1. CaO₅SrTe in #8: SevenNet-l3i5 (machine-learned potential) bulk modulus 85 GPa
2. AsIn₃Se₄Zn in #1, ordered P1 structure with 44% unlike-atom pairs: PBEsol volume 27.0 Å³ per atom
3. S₃Se₇Sn₃V₂ in #156: r²SCAN+D3(BJ) density of states within about 0.4 eV of the Fermi level 0.423 states/eV per atom, spin polarisation near the Fermi level 69.00 %, largest spin moment on one atom 1.554 μB
4. TaRh in Pmma: PBEsol density of states within about 0.4 eV of the Fermi level 0.807 states/eV per atom, shear modulus (Hill average) 84.10 GPa, Young's modulus (Hill average) 227.8 GPa, highest zone-centre vibration of the computed cell 211.7 cm⁻¹, Poisson's ratio (Hill average) 0.354, longitudinal speed of sound in a polycrystal 4.932 km/s